Simulation summary

## 2H-AlN, H–vacancy complex (H_i–V_N), charge state -1, C1 symmetry, close to Cs
DFT (r2SCAN) results
average distance between the defect H atom and 2 neighboring Al atoms: 1.632 Å
total spin magnetic moment: 1 μ_B